Calculated properties

crystal; space group; system; functional; remark; highest zone-center phonon [cm-1]
TaNbW6; P4/mmm; -; PET-OMat-S (machine-learned potential); without LO-TO splitting; 249
LaFClI; R3m, No. 160; -0.75% biaxial strain in the (0001) plane; PET-MAD-S 1.6+D3(BJ) (machine-learned potential); without LO-TO splitting; 309
Sr2In2O2Te3; C2/m, No. 12; -; DFT-HSE06; without LO-TO splitting; 522
ZrTi2O; Cmmm, No. 65; -; DFT-HSE06; without LO-TO splitting; 543
AcScTeO6; P312; -1% uniaxial strain along [0001]; PBEsol+D3(BJ); without LO-TO splitting; 688
TeSe2; C2; -2% uniaxial strain along [010]; rVV10; "doubtful: it relaxed to a cell whose proportions differ from the given one's by over 8%; without LO-TO splitting"; 164
Cs2CdSnI6; Fm-3m, No. 225; -; WC; without LO-TO splitting; 128
HfTaPt10; C2/m, No. 12; -3% biaxial strain in the (001) plane; DFT-PBEsol; without LO-TO splitting; 203
Ga5Al2SbAs6; R3m, No. 160; +3% uniaxial strain along [11-20], other dimensions held; DFT-r2SCAN; without LO-TO splitting; 370
Cs4BaSr3Bi4; I-42m, No. 121; +0.8% biaxial strain in the (001) plane; DFT-PBEsol; without LO-TO splitting; 131
CsCaLaI6; P312, No. 149; -; PET-MAD-S 1.6 (machine-learned potential); without LO-TO splitting; 182
MgCuZn2; I4/mmm, No. 139; -; DFT-PBEsol; without LO-TO splitting; 301
Pt6SiGe3; C2/m, No. 12; +1.6% uniaxial strain along [100]; DFT-PBEsol; without LO-TO splitting; 286
Cu2ZnBr4; I-42m, No. 121; -; DFT-PBEsol; without LO-TO splitting; 208
Ba6TiO8; Fm-3m, No. 225; -; DFT-PBEsol; without LO-TO splitting; 514
Cd5Hg2S6Se; Imm2, No. 44; +1% uniaxial strain along [100]; Stillinger-Weber (force field); without LO-TO splitting; 380